DFT results

Mo₂SSeTe₂ [C2/m, #12] was studied in rev-vdW-DF2, where its volume equals 22 Å³ per atom. the Sc-Ru-Pt compound Sc₅Ru₄Pt [P4/mmm, #123] was studied in DFT (PBEsol), where its volume equals 16 Å³ per atom. Within HISS+SOC, the palladium platinum germanide Pd₄Pt₂Ge₃ [Amm2, #38] is found to have a volume of 15 Å³ per atom. Within EAM (force field), the Mo-Co compound MoCo₄ [C2/m, #12] is found to have a volume of 12 Å³ per atom. Within DFT (r2SCAN), the Ti-V-Pd compound TiV₅Pd₃ [Fmm2, #42] is found to have a volume of 14 Å³ per atom. the Cr-Rh compound CrRh₈ [I4/mmm, #139] was studied in MACE-MPA-0 (machine-learned potential), where its volume equals 14 Å³ per atom. Within MACE-MPA-0 (machine-learned potential), Ca₂LaYGa₄Si₄ [C2/m, #12] is found to have a volume of 22 Å³ per atom. Within hybrid DFT (HSE06), Mn10FeOs [P1] is found to have a volume of 11 Å³ per atom. Within DFT (r2SCAN), the Hf-Sc-Rh-In compound Hf₂ScRh₂In₃ [Ama2, #40] is found to have a volume of 20 Å³ per atom. Ti₁₀ON [P-1, #2] was studied in r²SCAN+rVV10, where its volume equals 15 Å³ per atom. Within DFT-LDA, the yttrium scandium bismuth telluride Y₂Sc₂BiTe₃ [Cmmm, #65] is found to have a volume of 26 Å³ per atom. Within DFT (PBEsol), AgCuAlInTe₄ [I-4, #82] is found to have a volume of 30 Å³ per atom. CaCdC₄N₄S₄ [C2, #5] was studied in DFT (r2SCAN), where its volume equals 20 Å³ per atom. the V-Pt-Pd compound VPtPd₆ [P4/mmm, #123] was studied in DFT (PBEsol), where its volume equals 14 Å³ per atom. GeSiC [I-4m2, #119] was studied in DFT (PBEsol), where its volume equals 14 Å³ per atom. the Nb-Ru-Rh-Al compound NbRu₂RhAl₂ [P4mm, #99] was studied in DFT (r2SCAN), where its volume equals 14 Å³ per atom.